First-principles data

Si(111) with 100% of its topmost atoms present as Si–H (one H each), band of the C-C stretch of CH3 bonded to C (mixed with the N-C stretch of CH2 bonded to C and N; the lower in wavenumber of 2 such; 3 modes per cell) at the reacting site after the step Si-H* + Hf(NEtMe)4 → Si-Hf(NEtMe)3* + HNEtMe, 1.2 nm² supercell by rev-vdW-DF2 (remark: the product may have lower forms) -> mean bond distance of the stretching bonds 1.532 Å